Formula & Case & Theory & Remark & Highest zone-center phonon frequency [cm-1] \\
\hline
tetragonal AgInS$_2$ & ε = +2% along [100], all other strain components zero & GGA-PBEsol & without LO-TO splitting & 305 \\